DFT results

PBEsol+DMFT run on Co2Ni2InSb (space group P-6m2, hexagonal), v(Ni)⁰ center (next to 6 Co, 3 In and 2 Sb), 36 atoms per supercell (remark: not the ground state) finished: largest paramagnetic-state d-shell local moment at long times = 0.722 μ_B, largest instantaneous d-shell magnetic moment = 1.535 μ_B
PBEsol+DMFT run on V3Fe2 (space group P4/mmm, tetragonal) finished: largest paramagnetic-state d-shell local moment at long times = 0.720 μ_B, largest instantaneous d-shell magnetic moment = 1.882 μ_B, mass enhancement factor = 1.691